trigonal Hf4Sn2CN [P-3m1]
functional: DFT-r2SCAN
mean interband ε2 from 800 to 2500 nm: 30

RhPdPt6 [P4/mmm]
functional: DFT-r2SCAN
mean interband ε2 from 800 to 2500 nm: 72

tetragonal Pd9Au2Sb [P4/mmm]
functional: DFT-r2SCAN
mean interband ε2 from 800 to 2500 nm: 61

tetragonal Y2AgBi4 [P-4m2]
functional: r2SCAN+rVV10
mean interband ε2 from 800 to 2500 nm: 27

MgPtAg2 [P4/mmm]
functional: DFT-r2SCAN
mean interband ε2 from 800 to 2500 nm: 44

Rh2Ir7Pt [P-1]
functional: DFT-r2SCAN
mean interband ε2 from 800 to 2500 nm: 71

Nb4BBi2 [I4/m]
functional: DFT-r2SCAN
mean interband ε2 from 800 to 2500 nm: 34

monoclinic ScRhP [P2_1/m]
functional: DFT-r2SCAN
mean interband ε2 from 800 to 2500 nm: 19

tetragonal LaYCu2Bi4 [P4mm]
functional: r2SCAN+rVV10
mean interband ε2 from 800 to 2500 nm: 20

orthorhombic NiPt2 [Immm]
functional: DFT-r2SCAN
mean interband ε2 from 800 to 2500 nm: 49

MgTaRhIr [I-4m2]
functional: DFT-r2SCAN
mean interband ε2 from 800 to 2500 nm: 22

orthorhombic ScPtGaGe [Cmc2_1]
functional: DFT-r2SCAN
mean interband ε2 from 800 to 2500 nm: 27